When Mg3Zn5O8 (#8) (under biaxial strain of -2.25% in the (100) plane, other dimensions fixed) is calculated with PET-MAD-S 1.6+D3(BJ) (machine-learned potential), the E_strain is 12.39 meV per atom and the average in-plane stress (tensile positive) is -7.957 GPa.